First-principles data

According to r2SCAN, CoNi4AsTe2 (R-3m, No. 166) has a net magnetic moment μ of 0.00 Bohr magnetons per atom.
According to r2SCAN+rVV10, MgSb4Te4 (P-3m1, No. 164) has a net magnetic moment μ of 0.00 Bohr magnetons per atom.
According to r2SCAN, NiTi3N4 (P21/m) (remark: the magnetic order is undecided) has a net magnetic moment μ of 0.00 Bohr magnetons per atom.
According to r2SCAN+rVV10, Co5Al2Te3 (P4/nmm, No. 129) has a net magnetic moment μ of 0.00 Bohr magnetons per atom.
At the HSE06 level, Fe2VO5 (C2/c, No. 15) shows a net magnetic moment μ of 0.00 Bohr magnetons per atom.
According to r2SCAN+rVV10, Cu2RuS3 (Cc) has a net magnetic moment μ of 0.00 Bohr magnetons per atom.
According to r2SCAN, TbTiVN4 (Cmc21, No. 36) (remark: 4f moments left out) has a net magnetic moment μ of 0.00 Bohr magnetons per atom.
At the r2SCAN level, Zr3Nb2Sn2Si (I4/m, No. 87) shows a net magnetic moment μ of 0.00 Bohr magnetons per atom.
According to HSE06, Cs2AgMnCl6 (I4/mmm, No. 139) has a net magnetic moment μ of 0.40 Bohr magnetons per atom.
At the r2SCAN level, NiCuSi2 (Pmmm, No. 47) shows a net magnetic moment μ of 0.00 Bohr magnetons per atom.
According to r2SCAN, LiTiHF6 (P1, No. 1) has a net magnetic moment μ of 0.00 Bohr magnetons per atom.
According to r2SCAN, TaRh2 (Pnma, No. 62) has a net magnetic moment μ of 0.00 Bohr magnetons per atom.